Computed values

Crystal	Symmetry	Case	Method	Result
titanium gallium aluminum arsenide TiGa6AlAs8	P1	pair arrangement: intermediate	GGA-PBEsol	pair binding energy (negative = bound) -0.125 eV
β-InSe	-	Nb_Se center, 1 of 16 replaced	HSE	calculated energy gap between occupied and unoccupied states 0.187 eV; total magnetic moment per cell 1 μ_B; maximum spin magnetic moment on a single atom 0.716 μ_B